Calculated properties

PBEsol on HSE06 geometries predicts that N on Ga's site in wurtzite GaN (space group P63mc) (charge -2, spin 1, about C1 symmetry, nucleus: N with 1 N at 1.27 Å and 2 Ga at 1.91 to 1.92 Å, 1.27 Å from the atom with the most spin) (remark: the state is in doubt; the ground state is unsure) has an isotropic ¹⁴N hfcc of 5.37 MHz, a nitrogen-14 anisotropic hyperfine parameter (A∥ − a)/2 of 7.77 MHz, an e²Qq/h (¹⁴N) of -1.64 MHz and an integrated spin magnetization in the atom's Voronoi volume of 0.530 electrons. LAK on r2SCAN geometries predicts that an O atom (bonded to 4 Zn; 2.96 Å from the defect) at an O vacancy holding two H (charge +2; as one H on metal and a hydroxyl; the missing O was bonded to 4 Zn; nearest metals Zn at 1.7 Å, Zn at 2.0 Å, Zn at 2.2 Å, Zn at 2.6 Å and In at 3.1 Å) in In-Zn-O in the amorphous phase (In:Zn at. ratio 1:5) (remark: such values missed their lab check; a learned potential made the glass; includes a lasting rearrangement of the glass) has a C_Q(¹⁷O) of -1.35 MHz.